DFT results

* Bi2SbSe3 [P-3m1], Ge replacing Sb (Ge_Sb), 1-in-4 replacement: PET-MAD-S 1.6 (machine-learned potential) substitution energy -0.11 eV
* ScZnAlO4 [R3m], Si replacing Al (Si_Al), 1-in-4 replacement: PBEsol substitution energy 2.94 eV
* vaesite (NiS2), Sn replacing Ni (Sn_Ni), 1-in-8 replacement: SCAN (remark: doubtful: it includes the strain energy of another functional's geometry) substitution energy 1.60 eV
* TaS2, P replacing S (P_S) in a sheet, 1-in-24 replacement: PBE substitution energy 1.89 eV
* Mg6AgIn [P4/mmm], Mn substituting for Mg (next to 4 In and 8 Mg), 1 in 24: PET-OMat-S (machine-learned potential) substitution energy 0.64 eV
* TiSiC2 [Cm], P replacing C (P_C) (site 3 of 10), 1-in-20 replacement: PBEsol (remark: doubtful: it includes the strain energy of another functional's geometry) substitution energy 1.18 eV
* ordered Hf0.5Zr0.5SeTe [P-3m1], In replacing Hf (In_Hf), 1-in-4 replacement: vdW-DF (remark: doubtful: it includes the strain energy of another functional's geometry) substitution energy 2.59 eV
* willemite-II Si3N4 [I-43d], V substituting for Si, 1 in 12: SCAN (remark: doubtful: it includes the strain energy of another functional's geometry) substitution energy 1.64 eV
* ordered In0.25Al0.75N [P3m1], Ge replacing Al (Ge_Al) (site 1 of 3), 1-in-12 replacement: LDA (remark: doubtful: it includes the strain energy of another functional's geometry) substitution energy 3.51 eV
* SnSi3CGe3 [Pmm2], Bi replacing Sn (Bi_Sn), 1-in-4 replacement: PET-MAD-S 1.6 (machine-learned potential) substitution energy 0.81 eV
* GaAl3PAs3 [R3m], In substituting for Ga, 1 in 4: LDA (remark: doubtful: it includes the strain energy of another functional's geometry) substitution energy 0.26 eV
* Cd8Zn3HgS2Se10 [P1], Bi replacing Se (Bi_Se) (site 4 of 10), 1-in-10 replacement: AM05 (remark: doubtful: it includes the strain energy of another functional's geometry) substitution energy 2.27 eV
* ordered Sn0.25Si0.75 [P-4m2], Ga replacing Sn (Ga_Sn), 1-in-8 replacement: SevenNet-l3i5 (machine-learned potential) substitution energy -0.41 eV
* ordered Hf0.5Ti0.5NiSn [Pmn2_1], In replacing Sn (In_Sn) (next to 4 Hf, 4 Ni and 2 Ti), 1-in-8 replacement: PET-MAD-S 1.6 (machine-learned potential) substitution energy 0.71 eV
* Co2AlSi2 [P-3m1], Ni replacing Al (Ni_Al), 1-in-6 replacement: PET-OMat-S (machine-learned potential) substitution energy 0.94 eV
* ZrTi3N4 [Cmmm], P substituting for N (next to 5 Ti and 1 Zr), 1 in 16: MACE-MPA-0 (machine-learned potential) substitution energy 1.98 eV
* MgSiN2 [R-3m], Li replacing Mg (Li_Mg), 1-in-7 replacement: PBEsol substitution energy 1.53 eV
* Si3CGe2 [P3m1], P replacing Ge (P_Ge) (site 1 of 2), 1-in-8 replacement: PET-MAD-S 1.6 (machine-learned potential) substitution energy -0.51 eV
* cubic perovskite KZnF3 [Pm-3m], Ag substituting for Zn, 1 in 8: r2SCAN substitution energy 4.54 eV
* Ca2Au2Pb [P4/mbm], As replacing Pb (As_Pb), 1-in-6 replacement: rSCAN (remark: doubtful: it includes the strain energy of another functional's geometry) substitution energy -0.31 eV
* SnSi3O8 [C2/m], Sb substituting for Si (site 1 of 2), 1 in 9: PBE (remark: doubtful) substitution energy 6.18 eV
* Ta2N [P-3m1], P replacing N (P_N), 1-in-9 replacement: PBEsol substitution energy 3.10 eV
* Ti4O5 [I4/m], F substituting for O (5-fold site), 1 in 20: SevenNet-0 (machine-learned potential) substitution energy 1.01 eV
* BaSrZrGeO6 [F-43m], K substituting for Ba, 1 in 4: SCAN (remark: doubtful: it includes the strain energy of another functional's geometry) substitution energy 4.56 eV
* ordered Hf0.5Zr0.5SiO4 [I-4m2], Bi replacing Si (Bi_Si) (site 2 of 2), 1-in-6 replacement: PBEsol (remark: doubtful) substitution energy 8.95 eV
* HfTaPtSe6, S replacing Se (S_Se) (next to 1 Hf and 2 Ta) in a sheet, 1-in-18 replacement: r2SCAN (remark: doubtful: it includes the strain energy of another functional's geometry) substitution energy -0.43 eV
* ordered Ge0.75Si0.25 [R3m], Bi replacing Ge (Bi_Ge) (next to 4 Ge), 1-in-21 replacement: r2SCAN (remark: doubtful) substitution energy 1.56 eV
* Y4As2S3 [P-6m2], Hf replacing Y (Hf_Y) (10-fold site), 1-in-12 replacement: r2SCAN (remark: doubtful: it includes the strain energy of another functional's geometry) substitution energy 1.84 eV
* GaAlNP [R3m], Zn replacing Al (Zn_Al), 1-in-7 replacement: PET-OMat-S (machine-learned potential) substitution energy 1.61 eV
* In5AlN6 [P3m1], Sn replacing In (Sn_In) (site 1 of 5), 1-in-15 replacement: PET-OMAD-S (machine-learned potential) substitution energy -0.06 eV
* GaAl5N6 [P31m], As replacing N (As_N) (site 1 of 3), 1-in-18 replacement: PBE substitution energy 4.68 eV
* Co4NiSi10 [C2/m], Ge substituting for Si (site 4 of 5), 1 in 30: PBE substitution energy 0.63 eV